| crystal | case | method | remark | interatomic potential energy U(r) at r = 0.45 Å [eV] | interatomic potential energy U(r) at r = 0.5 Å [eV] | interatomic potential energy U(r) at r = 0.6 Å [eV] | interatomic potential energy U(r) at r = 0.7 Å [eV] | interatomic potential energy U(r) at r = 0.8 Å [eV] | interatomic potential energy U(r) at r = 0.9 Å [eV] |
|---|---|---|---|---|---|---|---|---|---|
| S–Au pair (neutral atoms, isolated) | lowest potential curve found, separated-atom asymptote set to zero | scalar-relativistic MP2 | not checked against measurements | 2456.3 | 1777.5 | 994.3 | 591.8 | 358.3 | 217.7 |